Calculated properties

Pd2Au2Ag3 (C2/m), (100) slab, 8.8 Å slab
functional: EAM (force field)
E_surf: 1.43 J/m2

AgF3 (Pnma), (001) slab, 8.4 Å slab
functional: WC
remark: doubtful: it includes the strain energy of another functional's geometry
E_surf: 0.42 J/m2